## 1T-TaSe2
rVV10 results
lowest optical phonon frequency at Γ (imaginary shown as negative): 138.5 cm⁻¹